{"formula": "(110)-oriented Fr2NaAlCl6 surface", "sg": "Fm-3m", "case": "7.3 Å slab", "xc": "r²SCAN", "surface energy γ [J/m^2]": 0.2}
{"formula": "TiVSn2S8", "sg": "C2/m", "case": "neutral interstitial tin, simulation box of 24 atoms", "xc": "r²SCAN", "D(E) averaged from about 0.4 eV below to about 0.4 eV above EF [states/eV per atom]": 0.249, "spin polarisation near the Fermi level [%]": 35.89, "total spin magnetic moment of the cell [μB]": 3.907, "max. atomic spin moment ms [μB]": 1.671}